DFT results

r2SCAN predicts that Ag migration by the interstitial mechanism in HfC (space group Fm-3m) has a q_Bader(Ag) at the transition state of -0.12 e, a magnetic moment of Ag at the transition state of 0 Bohr magnetons, a saddle-point relaxation volume of 27.0 Å^3, a closest Ag-C contact in the saddle-point configuration of 1.99 Å and a closest Ag-Hf contact in the saddle-point configuration of 2.26 Å.
r2SCAN predicts that Ag on Ti's site in TiTaN2 (space group I41/amd) (an ordered alloy) has a q_Bader(Ag) of 0.54 e, a local magnetic moment on Ag of 0 Bohr magnetons, an Ω_rel of 6.7 Å^3 and a d_min(Ag-N) of 2.30 Å.
r2SCAN gives vacancy-mediated Ag diffusion in IrAl (space group Pm-3m, no. 221) (replacing iridium, with an iridium-site vacancy as its partner) a Bader charge of Ag in the lowest-energy configuration of -0.90 e, a magnetic moment of Ag in the lowest-energy state of 0 Bohr magnetons, a ground-state relaxation volume of -1.2 Å^3, a minimum Ag-Al distance in the ground state of 2.61 Å and a minimum Ag-Ir distance in the ground state of 2.99 Å.
r2SCAN predicts that an additional silver atom in the amorphous La2O3 matrix (net charge 0, mean of the cells) (remark: a learned potential made the glass) has a Bader charge of Ag in the initial-state minimum before the hop of -0.03 e, a total magnetisation at the starting point of the migration path of 1 Bohr magnetons, a closest-atom distance from Ag at the starting site for migration of 2.25 Å and an initial-state strain energy of the glass matrix for migration of -0.64 eV.
r2SCAN gives an additional silver atom in the amorphous Si3N4 matrix (net charge +1, mean of the cells) (remark: a learned potential made the glass; the guest binds to a flaw of the glass in some cells) a Bader charge of Ag in the initial-state minimum before the hop of 0.54 e, a total magnetisation at the starting point of the migration path of 0.0 Bohr magnetons, a closest-atom distance from Ag at the starting site for migration of 2.24 Å and an initial-state strain energy of the glass matrix for migration of 0.38 eV.
r2SCAN predicts that vacancy-mediated Ag diffusion in titanium disilicide (space group Cmcm, no. 63) (on the Si site, paired with a V_Si, axes a < c < b) has a q_Bader(Ag) at the transition state of -0.52 e, a magnetic moment of Ag at the transition state of 0 Bohr magnetons, a saddle-point relaxation volume of 0.8 Å^3, a closest Ag-Si contact in the saddle-point configuration of 2.51 Å and a closest Ag-Ti contact in the saddle-point configuration of 2.75 Å.
r2SCAN predicts that vacancy-mediated Ag diffusion in RuTi (space group Pm-3m, no. 221) (replacing titanium, with a titanium-site vacancy as its partner) has a Bader charge of Ag in the lowest-energy configuration of -0.37 e, a magnetic moment of Ag in the lowest-energy state of 0 Bohr magnetons, a ground-state relaxation volume of -4.3 Å^3, a minimum Ag-Ru distance in the ground state of 2.75 Å and a minimum Ag-Ti distance in the ground state of 2.97 Å.